First-principles data

[vdW-DF-cx] w-BN (P6_3mc), -0.8% biaxial strain in the (11-20) plane: hole effective mass (harmonic mean over directions) = 0.694 m_e, strain energy = 2.523 meV per atom, mean in-plane stress σ_∥ (positive = tensile) = -8.592 GPa
[rigid-ion Morse (force field)] ordered Zr0.5Ti0.5O2 (Cmmm): cell volume per atom = 12 A^3/atom
[PBEsol] Na2H6SeSO10 (P1): E_f = -1.3 eV per atom
[PBEsol] Co3Ge2SiTi3 (P-6), +1% biaxial strain in the (0001) plane: ε_⊥ (normal to the (0001) plane) = -1.013 %
[PBE] In4Ga3AlN8 (Pm), -1% biaxial strain in the (001) plane: conduction-band effective mass = 0.08 m_e
[PBE+U] CrMoO6 (P4/mmm), at 5 GPa: density of states N(E) averaged over approximately E_F ± 0.2 eV = 0.410 states/eV per atom, maximum site-projected spin moment = 0.000 μ_B
[PBE] AlP (F-43m), on the lattice of AlAs (remark: without LO-TO splitting): highest Γ-point phonon frequency = 368 1/cm [measured: unstrained AlP (F-43m): zone-centre TO phonon = 54.6 meV (300 K)]
[PBEsol] CrO4Ti (Pmn2_1): cell volume per atom = 11 A^3/atom